Calculated properties

BiGe$_2$SbTe$_5$ in #160
functional: rev-vdW-DF2
volume: 31.2 Å³/atom